Calculated properties

At the GAM level, InGaTe2 (Cm) (remark: doubtful: it relaxed to a cell whose proportions differ from the given one's by over 8%) shows an enthalpy of formation of -0.24 eV/atom.
According to DFT-PBEsol, ordered BaPdTe0.75Se0.25 (No. 44) has an enthalpy of formation of -1.22 eV/atom.
According to DFT (LDA), Pb2GeSn (R-3m) has an enthalpy of formation of 0.17 eV/atom.
According to DFT (r2SCAN), OsTlOCl4 (C2/m) (remark: doubtful: it includes the strain energy of another functional's geometry) has an enthalpy of formation of -0.93 eV/atom.
According to RPA@r²SCAN, AsNiZn (No. 216) has an enthalpy of formation of -0.25 eV/atom.
At the r²SCAN+rVV10 level, ordered GaGeTe0.5S0.5 (No. 10) shows an enthalpy of formation of -0.39 eV/atom.
According to r²SCAN+rVV10, BTiZn (No. 164) has an enthalpy of formation of -0.59 eV/atom.
At the DFT-PBEsol level, dinickel phosphide (Ni2P) (No. 189) shows an enthalpy of formation of -0.56 eV/atom. In experiments on Ni2P (P-62m), the formation enthalpy is -44.17 kcal/mol, or -0.6385 eV/atom (298 K).
At the hybrid DFT (HSE06) level, AlCMo2 (No. 166) shows an enthalpy of formation of -0.10 eV/atom.
At the SOGGA level, C2GaTa4Zn (No. 187) shows an enthalpy of formation of -0.51 eV/atom.
At the DFT (r2SCAN) level, Al2SeTe4 (No. 87) shows an enthalpy of formation of -0.36 eV/atom.
At the SOGGA level, Co3Fe6Ni (No. 38) shows an enthalpy of formation of 0.03 eV/atom.
According to DFT (r2SCAN), AgI3 (No. 166) has an enthalpy of formation of -0.31 eV/atom.
At the DFT-PBEsol level, HgGa4P4Te (R3m) shows an enthalpy of formation of -0.27 eV/atom.
At the DFT (LDA) level, MgSe2Sr (No. 166) shows an enthalpy of formation of -1.66 eV/atom.
According to DFT-PBEsol, Be2Hg2Zn3Te7 (R3m) has an enthalpy of formation of -0.26 eV/atom.
At the r²SCAN+D4 level, FH2K2Na (No. 63) shows an enthalpy of formation of -1.15 eV/atom.
According to DFT-PBEsol, Ga3NPAs (Imm2) has an enthalpy of formation of -0.22 eV/atom.
According to DFT (LDA), GeZr2 (No. 140) has an enthalpy of formation of -0.80 eV/atom.
At the DFT (r2SCAN) level, InAsO4 (Cmcm) shows an enthalpy of formation of -1.60 eV/atom. Measurements on InAsO4 (phase not stated) find a formation enthalpy of -233.8 kcal/mol (298 K).
According to DFT (LDA), Au6Sb3Te2Se (Cm) (remark: doubtful: it includes the strain energy of another functional's geometry) has an enthalpy of formation of -0.06 eV/atom.
At the PET-OMAD-S (machine-learned potential) level, ScPt2Sn (I4/mmm) shows an enthalpy of formation of -0.90 eV/atom.
At the r²SCAN+D3(BJ)-ATM level, RbLi2InBr6 (R-3) shows an enthalpy of formation of -1.68 eV/atom.
According to PET-OMat-S (machine-learned potential), Cd4Se5TeZn2 (No. 156) has an enthalpy of formation of -0.58 eV/atom.